Cl–Si–O–Si–OH dimers at −1% strain was studied in VASP (PBE, half hole), where its O 1s core-level shift equals -0.65 eV and its Si 2p binding energy shift of the left atom equals 1.77 eV.
Within VASP (PBE, half hole), NC–Si–O–Si(O)–OH dimers is found to have an O 1s core-level shift of -0.72 eV and a Si(2p) core-electron binding energy shift at the right atom of 1.91 eV.
Within r2SCAN ΔSCF with a full core hole, the F–Si–O–Si(CH2)(O)–F surface dimer (strain ε = +2%) is found to have an O 1s core-level shift of -0.20 eV and a Si(2p) core-electron binding energy shift at the right atom of 2.92 eV.
HO–Si–CH2–Si(O)–F dimers at +1.5% strain was studied in Quantum ESPRESSO (PBE, equivalent core), where its O 1s core-level shift equals -0.36 eV and its Si(2p) core-electron binding energy shift at the right atom equals 1.86 eV.
the dimer configuration F-Si-NH-Si(O)-F with −1% applied strain was studied in VASP (PBE, half hole), where its O 1s core-level shift equals -1.36 eV and its Si 2p binding energy shift of the left atom equals 1.70 eV.
Within VASP (PBE, initial state), H3C–Si(O)(O)–O–Si(O)(O)–NH2 dimers at +0.5% strain is found to have an O 1s core-level shift of -0.21 eV and a Si(2p) core-electron binding energy shift at the right atom of 1.19 eV.
H3CO–Si–O–Si(O)–Br dimers at +1% strain was studied in VASP (PBE, initial state), where its O 1s core-level shift equals -0.44 eV, its Si 2p binding energy shift of the left atom equals 0.71 eV and its Si(2p) core-electron binding energy shift at the right atom equals 1.16 eV.
F–Si(O)(O)–O–Si–SH dimers at −1.5% strain was studied in Quantum ESPRESSO (PBE, equivalent core), where its O 1s core-level shift equals 0.00 eV and its Si(2p) core-electron binding energy shift at the right atom equals 1.59 eV.